a mean-field microkinetic model on optB88-vdW//rev-vdW-DF2 (worse than guessing on published processes) predicts that thermal Ni ALD on Ni(111) with Ni(tmeda)Cl2 as the precursor and (CH3)2NNH2 as the co-reactant (doses: 10 Pa for 2 s then 100 Pa for 10 s, with 5 s purges, tmeda: tetramethylethylenediamine) (remark: this model missed its lab check; the model has no sink for the precursor's carbon, so any that stays limits growth; no growth of Ni; that may be false, as this functional puts deposition too far uphill) has a net Ni atom uptake per ALD cycle at 100 °C of 0.00 atoms/nm² and a net Ni atom uptake per ALD cycle at 200 °C of 0.00 atoms/nm².